{"formula": "tetragonal Nb5Sb4", "sg": "I4/m", "case": "DFT-r2SCAN optimised crystal structure", "xc": "LAK + Boltzmann transport with a constant mean free path", "remark": "the same calculation in r2SCAN missed its lab check", "ordinary RH at 295 K (H ∥ a, low-field limit, negative if electron-like) [×10⁻¹⁰ m³/C]": -1.49, "295 K low-field ordinary Hall coefficient (B along c, electrons negative, holes positive) [×10⁻¹⁰ m³/C]": -14.3, "low-field ordinary Hall constant at 295 K, averaged over field directions (positive if hole-like) [×10⁻¹⁰ m³/C]": -5.76}
{"formula": "the aqueous cleavage of the Si-O bond of Si(OH)3-OSiH3 (a cluster model of SiO2) by HF with H3PO4", "case": "3 further explicit waters, etchant at 1 mol/L, its parts already together, associative path", "xc": "r²SCAN-D4/SMD//B3LYP-D4", "remark": "this method missed its lab check; the change with temperature is unreliable", "decadic logarithm of the Eyring–Polanyi rate per bond in s⁻¹ at 80 °C with the pre-formed etchant complex at 1 mol dm⁻³": 4.7, "decadic logarithm of the Eyring–Polanyi rate per bond in s⁻¹ at 160 °C with the pre-formed etchant complex at 1 mol dm⁻³": 4.1}
{"formula": "pristine RuAl(110)", "case": "Si atom (bonded to 4 C) of intact adsorbed SiMe4, 1.00 nm⁻² coverage", "xc": "r²SCAN ΔSCF on r²SCAN+rVV10 geometries", "remark": "its lab check passed, but had no case like this; the hole is probably overscreened in this small cell", "binding energy of the Si 2p3/2 photoemission line (zero at the Fermi level, calibrated using one measured line) [eV]": 100.32}
{"formula": "the gas-phase protolysis Ru(EtCp)2 + HI → Ru(EtCp)I + EtCpH", "case": "EtCpH: 1-ethylcyclopentadiene", "xc": "r²SCAN-D4//ωB97X-D3(BJ)", "remark": "the same calculation in ωB97M-V missed its lab check on transition metals' reaction enthalpies", "molar reaction enthalpy ΔrH at T = 298 K [kJ/mol]": 161.6}
{"formula": "a 3-layer stack of MoSi2N4 in AbBcBbA BcCaCcB CbBaBbC stacking", "case": "sites lettered from the bottom, anions in capitals", "xc": "optB86b-vdW", "remark": "not checked against measurements", "interplanar spacing across the van der Waals gap between layers 1 and 2 from the bottom [Å]": 2.987, "interplanar spacing across the van der Waals gap between layers 2 and 3 from the bottom [Å]": 2.886}
{"formula": "amorphous Ga-Zn mixed oxide with a molar Ga-to-Zn ratio of 1:5", "case": "Zn atom (with a share of the trapped electrons; neighbours O at 1.97, 1.97 and 2.01 Å; nearest metal Zn at 2.51 Å; 5.08 Å from the defect) at an O vacancy holding one H (charge -1; as H on metal; the missing O was bonded to 4 Zn; nearest metals Zn at 1.8 Å, Zn at 1.8 Å, Zn at 2.2 Å, Zn at 2.7 Å and Zn at 3.3 Å)", "xc": "LAK on r²SCAN geometries", "remark": "such values missed their lab check; a learned potential made the glass; metals trap two of the electrons, and in HSE06 such forms are almost never as stable as charge +1; the sign means little, as η is near 1", "QCC C_Q for Zn-67 [MHz]": 9.8, "asymmetry parameter of the nuclear quadrupole interaction": 0.91}
{"formula": "4H-SiC", "case": "V_C-V_C, 4H polytype, charge -1, spin 1/2, on the quasi-cubic site of C and the quasi-cubic site of C, about C1 symmetry, nucleus: Si with 2 C at 2.14 to 2.16 Å and 3 Si at 2.33 to 2.45 Å, 3.91 Å from the atom with the most spin", "xc": "DD-PBE0 on HSE06 geometries", "spin density integrated over the atom's Voronoi cell [electrons]": 0.025}
{"formula": "gaseous As(NH2)3", "case": "name: triaminoarsine", "xc": "ωB97X-D3(BJ)", "shortest centre–ligand As–N bond distance [Å]": 1.840, "longest centre–ligand distance r_max(As–N) [Å]": 1.854, "minimum N-As-N angle [deg]": 91, "widest angle at arsenic between two As–N bonds [deg]": 108}
{"formula": "Nb", "sg": "Im-3m", "case": "free-standing 0.5 nm thick (100) film, 3 atomic layers, 300 K, current along [001]", "xc": "PBEsol + non-self-consistent spin-orbit coupling on rescaled r²SCAN geometries", "remark": "not checked against measurements", "ballistic conductance per unit width at E − EF = -0.2 eV [G₀/nm]": 8.46, "ballistic conductance per unit width at E − EF = -0.1 eV [G₀/nm]": 8.11, "ballistic conductance per unit width at E − EF = +0.1 eV [G₀/nm]": 5.00, "ballistic conductance per unit width at E − EF = +0.2 eV [G₀/nm]": 3.87}
{"formula": "elementary step SiH2I* + * → SiHI* + H* on Mo3Si(110) with Si termination", "xc": "harmonic transition-state theory on optB88-vdW//rev-vdW-DF2", "remark": "the same calculation in rev-vdW-DF2 missed its lab check on barriers", "log10 k_fwd (s⁻¹) at 200 °C": 9.5, "log10 k_fwd (s⁻¹) at 300 °C": 10.1, "log10 k_fwd (s⁻¹) at 400 °C": 10.5, "common logarithm of the rate constant of the back reaction in s⁻¹ per site, at 300 °C and unit coverages": 11.2}
{"formula": "OH-terminated α-cristobalite SiO2(101), 4.9 single SiOH/nm²", "case": "reaction O-WF5* + NH3 → O-WF4(NH2)* + HF (co-reactant's ligand exchange; following O-H* + WF6 → O-WF5* + HF; the grafted W is bonded to one O of the surface), cell cross-section 1.63 nm² parallel to the surface", "xc": "HSE06-D3(BJ)//r²SCAN+rVV10", "remark": "r2SCAN+rVV10 missed its lab check on barriers; a higher saddle may lie on the way; a lower path may exist; other bonds change too", "maximum uphill energy along the full pathway through desorption, from any state to any later one [eV]": 1.12}
{"formula": "amorphous HfO2 surface with an OH density of 6.7 nm⁻²", "case": "reaction O-H* + HfCp(NMe2)3 → O-Hf(C5H5)(NMe2)2* + HNMe2 (HfCp(NMe2)3 = (cyclopentadienyl)tris(dimethylamido)hafnium) at a full inhibitor layer of (dimethylamino)trimethylsilane (bound by SiMe3(NMe2) + H* → SiC3H9* + C2H7N; 2.5 per nm²), cell footprint 1.19 nm², gas pressure set to 10 Pa", "xc": "transition-state theory on optB88-vdW//r²SCAN+rVV10", "remark": "not checked against measurements; a surface atom is drawn up, over an unknown barrier; an unconfirmed saddle; one patch of a glass that a learned potential made; other bonds change too; the separated products may be too high; with estimated vibrations", "base-10 logarithm of the per-site net rate in s⁻¹ at 150 °C, assuming no competing reactions": -18.3, "base-10 logarithm of the per-site net rate in s⁻¹ at 250 °C, assuming no competing reactions": -16.2, "base-10 logarithm of the per-site net rate in s⁻¹ at 350 °C, assuming no competing reactions": -14.7}
{"formula": "gaseous Ge(OH)(OiPr)", "case": "name: hydroxo(isopropoxo)germanium", "xc": "r²SCAN-D4//ωB97X-D3(BJ)", "remark": "not checked against measurements", "vertical IE [eV]": 9.42, "AIE [eV]": 8.84, "AEA [eV]": 0.30, "VDE (anion) [eV]": 0.46}
{"formula": "CaSi2", "sg": "R-3m", "case": "Ca vacancy", "xc": "PBEsol + transition-state theory with r²SCAN vibrations", "remark": "the same calculation in r2SCAN missed its lab check on diffusion in compounds; a lower path may exist", "log10 Dd ∥ c (defect diffusivity in cm²/s, T = 300 °C)": -44.0}
{"formula": "near-interfacial V_O in an amorphous Al2O3/InGa3Zn2O8 bilayer, both layers amorphous", "case": "a-InGa3Zn2O8 side, 5.0 Å from interface 2, local coordination 2 Ga + 2 Zn", "xc": "HISS", "remark": "one site in one model; not converged with the cell's size; a lower structure may be missing; the same calculation in HSE06 missed its lab check", "disproportionation energy U_eff for 2 D^q → D^(q+1) + D^(q−1), q = +1 [eV]": -1.42}
{"formula": "α-Al2O3", "sg": "R-3c", "case": "H_i-Ge_Al, global-minimum configuration found for each charge state", "xc": "hybrid DFT (HSE06)", "remark": "the supercell may bias an open shell's anisotropy; not checked against measurements", "biaxial strain coefficient of the formation energy ((001) plane, tensile strain positive) in charge state -1, Fermi energy at the valence-band maximum [meV/%]": -465, "dE_f/dε (uniaxial stress ∥ [100], tensile ε > 0, q = -1, EF = E_VBM) [meV/%]": -163}
{"formula": "Si", "sg": "Fd-3m", "case": "interstitial Na at the intrinsic stacking fault on (111), charge +1, relative to its lowest site in the bulk", "xc": "PBEsol on rescaled r²SCAN geometries (VASP)", "remark": "not checked against measurements", "site energy ΔE for 6-fold Si coordination, 1.6 Å from the central plane of the planar defect [eV]": -0.702}
{"formula": "amorphous In-Ga-Zn oxide (In:Ga:Zn = 2:1:2)", "case": "O atom (bonded to 2 In and 2 Zn at 2.02 to 2.19 Å), defect-free, quenched sample 2", "xc": "r²SCAN with semicore states", "remark": "such values missed their lab check; a learned potential made the glass", "¹⁷O C_Q [MHz]": 3.41}
{"formula": "the gas-phase ion-pair formation e⁻ + InMe3(OH2) → InMe2(OH2)⁺ + CH3⁻ + e⁻", "xc": "CCSD(T)//ωB97X-D3(BJ)", "remark": "not checked against measurements", "0 K thermochemical threshold energy [eV]": 7.93}
{"formula": "amorphous In-Ga-Zn oxide (In:Ga:Zn = 5:1:3)", "case": "O atom (bonded to 2 In and 2 Zn; 3.98 Å from the defect) at an O vacancy holding one H (charge -1; as H on metal; the missing O was bonded to 2 In, 1 Ga and 1 Zn; nearest metals In at 1.8 Å, In at 1.9 Å, In at 2.7 Å, In at 3.3 Å and Ga at 3.6 Å)", "xc": "LAK on r²SCAN geometries", "remark": "such values missed their lab check; a learned potential made the glass; it may ionize in a larger cell; metals trap two of the electrons, and in HSE06 such forms are almost never as stable as charge +1", "¹⁷O C_Q [MHz]": -1.76}
{"formula": "intermediate in the aqueous oxidation of the Si-Sn bond of SiH3-SnH3 (a cluster model of SiGeSn) by HO2⁻", "case": "3 further explicit waters, etchant at 1 mol/L, multistep oxidation; at this point: adduct", "xc": "B3LYP-D4/C-PCM", "Si–Sn distance to the leaving group [Å]": 2.618, "new-bond length d(Si–O) [Å]": 1.934, "bond angle between the newly attached and departing groups [deg]": 82}
{"formula": "YAl3N4", "sg": "Cm", "case": "interstitial Cu, an ordered alloy", "xc": "DFT (r2SCAN)", "remark": "this charge state isn't settled", "minimum Cu–N interatomic distance in charge state +1 [Å]": 1.83, "minimum Cu–N interatomic distance in charge state -1 [Å]": 2.18}
{"formula": "Ru (0001), bare", "case": "reaction C4H10O3P* + H2O → BuPO3H2 + OH* at a full inhibitor layer of butylphosphonic acid (bound by BuPO3H2 → PC4H10O3* + ½ H2; 5.7 per nm²), cell footprint 1.57 nm², gas pressure set to 10 Pa", "xc": "transition-state theory on rev-vdW-DF2//r²SCAN+rVV10", "remark": "r2SCAN+rVV10 missed its lab check on layers' densities and losses; a higher saddle may lie on the way; a lower path may exist; includes a rearrangement of the surface; other bonds change too", "base-10 logarithm of the per-site net rate in s⁻¹ at 150 °C, assuming no competing reactions": -14.2, "base-10 logarithm of the per-site net rate in s⁻¹ at 250 °C, assuming no competing reactions": -11.5, "base-10 logarithm of the per-site net rate in s⁻¹ at 350 °C, assuming no competing reactions": -9.6, "base-10 logarithm of the per-site net rate in s⁻¹ at 450 °C, assuming no competing reactions": -8.2}
{"formula": "fluorine-terminated m-ZrO2(-111) with a F surface density of 18.0 nm⁻²", "case": "ligand transfer F* + Si(CH3)4 → CH3* + SiF(CH3)3, which hands CH3 to a top Zr atom (originally bonded to 5 F and 3 O), simulation cell with a 1.33 nm² cross-section parallel to the surface", "xc": "r²SCAN+rVV10", "remark": "other bonds change too; the starting site has a lower form; the surface is metastable, as it has a lower form", "ZPVE correction to the activation barrier from the adsorbed state [eV]": 0.01, "difference in zero-point vibrational energy between the transition state and the separated reactants [eV]": 0.03}